First-principles data

Crystal & Space group & Theory & Remark & Result \\
\hline
CaMn2Co5 & Cmcm, No. 63 & DFT (r2SCAN) & the magnetic order is undecided & net spin moment 1.97 μ_B/atom \\
MnFeCo & Cmcm, No. 63 & DFT (r2SCAN) & - & ΔEf -0.07 eV per atom \\
Mo4Ir5Ge & Pmma & DFT (r2SCAN) & - & ΔEf -0.27 eV per atom \\
Y3N & P63/mmc, No. 194 & DFT (r2SCAN) & - & crystallographic density Dx 4.88 g/cm3; cohesion energy 5.19 eV per atom; density of states at the Fermi level 0.541 per eV per atom \\